Calculated properties

crystal  symmetry  case  theory  remark  result  lab value
In6PAs5  Cm, monoclinic  -  r2SCAN+D3(BJ)  -  calculated max. energy gap near EF 0.220 eV; calculated energy gap between occupied and unoccupied states 0.220 eV  -
Sn3SSeTe  P3m1  (11-20) surface, 4.2 Å film  MACE-MPA-0 (machine-learned potential)  -  γ_surf 0.09 J/m²  -
ZrSiO4  I41/amd  -  DFT (PBE)  -  calculated max. energy gap near EF 4.731 eV; calculated energy gap between occupied and unoccupied states 4.731 eV  band gap 6.5 eV (body-centred tetragonal, approximate experimental value)
germanium monosulfide  -  Sb_S center in a sheet, Sb doping level: 25%  r2SCAN meta-GGA  -  E_vac − EF 4.34 eV  -
inverse Heusler Mn2RuSi(110) slab  -  t_film = 8.1 Å  DFT (PBEsol)  doubtful  E_vac − EF 4.79 eV  -
ordered In0.75Ga0.25Se  Pm, monoclinic  2D form, 2 monolayers  PBE+D3(BJ)  doubtful  EA 4.44 eV  -
Nb3VC2(11-20) slab  P3m1, trigonal  t_film = 4.6 Å  DFT (PBE)  -  E_vac − EF 3.45 eV  -
AgAl(10-10) slab  P-3m1, trigonal  t_film = 7.7 Å  WC  -  E_vac − EF 4.16 eV  -